Computed values

Q: What does r²SCAN give for CoNi2Ga (space group P4/mmm, no. 123)?
A: The average DOS within approximately ±0.4 eV of the Fermi level is 0.614 states/eV per atom, the near-EF spin polarization is -54.39 % and the highest spin moment of any atom is 1.787 μ_B.

Task: estimate the OFR2 result for MgSnPbAs2 (space group Cm).
Answer: average DOS within approximately ±0.4 eV of the Fermi level 0.248 states/eV per atom